Computed values

[PET-MAD-S 1.6 (machine-learned potential)] Ag2In2SeTe3 (Amm2): volume = 32.6 Å³/atom